Calculated properties

Crystal	System	Functional	Remark	Result
single interstitial Ag atom in a-LaAlO$_3$	charge +1, Fermi level at mid-gap, mean over cells' lowest sites	PBEsol on r²SCAN geometries	not checked against measurements; a learned potential made the glass	E$_{sol}$ (ref. bulk Ag) 1.30 eV; solution energy relative to a free silver atom -1.79 eV
normal-density amorphous SiO$_2$ generated by bond switching	one HCl molecule, at one cell's lowest site, centred 3.26 Å from the nearest atom of the undisturbed glass, closest contact H to O 2.01 Å	PBE0-D3(BJ) on r²SCAN+rVV10 geometries	not checked against measurements; the glass is a bond-switching model	gas insertion energy E$_{ins}$ (w.r.t. the free gas, negative for binding) -0.46 eV